Calculated properties

monoclinic ZrO2 (No. 14), complex of the hydrogen interstitial and the hydrogen interstitial (H_i–H_i), charge 0; r2SCAN; Bader charge of Zr (one atom 4.3 Å from the defect's centre) 2.66 e; Bader charge of O (one atom 4.7 Å from the defect's centre) -1.35 e; Bader charge of O (one atom 4.8 Å from the defect's centre) -1.35 e